[DFT (PBE)] wurtzite MgTe (10-10) surface in P63mc, 16.0 Å thin film: ionization energy = 5.81 eV